{"formula": "CoHfSi", "sg": "Pnma, orthorhombic", "xc": "r²SCAN+DMFT at 600 K with a fixed double counting", "magnetic-ion character at the poorer band edge in DMFT, set to 0 if gapless or if a wide band determines the gap [%]": 0.00}
{"formula": "rock-salt YN", "sg": "Fm-3m, cubic", "xc": "derived from r²SCAN and from AFQMC on cohesion (with the RPA's size correction)", "cohesive energy density (CED) by auxiliary-field QMC [eV/Å³]": 0.4434}
{"formula": "AlTi2", "sg": "P6_3/mmc, hexagonal", "case": "(11-24) slab", "xc": "r²SCAN", "E_surf [J/m²]": 2.16}
{"formula": "Rh5FeTi2B2", "sg": "P4/mbm, tetragonal", "xc": "r²SCAN", "ΔE_f [eV per atom]": -0.65}
{"formula": "Ge", "measured": "bulk modulus = 75 GPa (diamond, single crystal, adiabatic)", "xc": "r²SCAN+rVV10", "B_0 [GPa]": 74}
{"formula": "CuIrY2", "sg": "P2_1/m, monoclinic", "xc": "r²SCAN", "reaction energy for release of solid Y [eV per Y atom]": 0.67}
{"formula": "GaScO3", "sg": "P6_3cm, hexagonal", "xc": "HSE", "computed band gap [eV]": 4.99}
{"formula": "SbI", "sg": "C2/m", "xc": "HSE", "computed band gap [eV]": 1.48}
{"formula": "VMg4O5", "sg": "I4/m, tetragonal", "xc": "r²SCAN+U", "maximum local magnetic moment [μ_B]": 2.20, "saturation magnetisation μ_0M_s [T]": 0.00, "energy by which FM order is favored over the best competing order [meV per magnetic atom]": -41}
{"formula": "Al2GeTe", "sg": "I-42d, tetragonal", "case": "(211) slab", "xc": "r²SCAN", "E_surf [J/m²]": 0.74}
{"formula": "CoMn2Ge", "sg": "I-4m2, tetragonal", "case": "(001) slab", "xc": "r²SCAN", "E_surf [J/m²]": 1.62}
{"formula": "Al6Fe", "sg": "Cmcm, orthorhombic", "xc": "r²SCAN+DMFT at 600 K with a fixed double counting, paramagnetic", "DMFT-calculated electronic gap of the paramagnet [eV]": 0.0, "ratio of the DMFT effective mass to the band mass": 1.11, "DMFT Sommerfeld coefficient C_el/T per formula unit [mJ/(mol K²)]": 5.4, "largest equal-time local moment along one axis in DMFT [μ_B]": 1.59, "largest long-lived local moment along one axis in paramagnetic DMFT [μ_B]": 0.09}
{"formula": "LiNbO3-type SnMnO3", "xc": "r²SCAN", "magnetic moment per atom [μB per atom]": 0.00}
{"formula": "ordered Mg0.5Zn0.5S", "sg": "P-4m2, tetragonal", "xc": "r²SCAN+rVV10", "computed band gap [eV]": 3.21}
{"formula": "L10 NiFe", "sg": "P4/mmm, tetragonal", "case": "double counting: fixed, kelvin: 600", "xc": "r²SCAN+DMFT at 600 K with a fixed double counting, paramagnetic", "DMFT-calculated electronic gap of the paramagnet [eV]": 0.0}
{"formula": "Co23B6", "sg": "Fm-3m, cubic", "xc": "r²SCAN", "maximum local magnetic moment [μ_B]": 2.23, "saturation magnetisation μ_0M_s [T]": 1.444, "absolute spin polarisation at the Fermi level [%]": 54, "energy by which FM order is favored over the best competing order [meV per magnetic atom]": 23}
{"formula": "Th3P4-type La3Te4", "xc": "GGA-PBEsol", "crystal density [g/cm^3]": 7.13, "ΔE vs. competing phases [meV atom⁻¹]": -17, "D(E_F) [per eV per atom]": 0.89}
{"formula": "TaAg3Se4", "sg": "P-43m, cubic", "xc": "r²SCAN+rVV10", "volume [Å^3/atom]": 29.1}
{"formula": "Ta2FeS6", "sg": "P1, triclinic", "xc": "r²SCAN+U", "rigidity modulus [GPa]": 17, "Young modulus [GPa]": 42}
{"formula": "NaRbO", "sg": "P4/nmm, tetragonal", "xc": "the RPA on the volume (on PBEsol's orbitals)", "RPA equilibrium volume [Å^3/atom]": 17.83}
{"formula": "NaMgRhH6", "sg": "F-43m", "xc": "r²SCAN", "B_0 [GPa]": 54}
{"formula": "Na2BaSiS4", "sg": "I-42m", "xc": "diffusion Monte Carlo on cohesion (with LDA's fixed nodes)", "E_coh (DMC) [eV per atom]": 4.14}
{"formula": "PtTi", "sg": "P4/nmm, tetragonal", "case": "spin polarization neglected", "xc": "r²SCAN", "ΔE_f [eV per atom]": -0.84}
{"formula": "Rh2CuZn3", "sg": "Cmmm", "xc": "r²SCAN", "ΔE_f [eV per atom]": -0.39}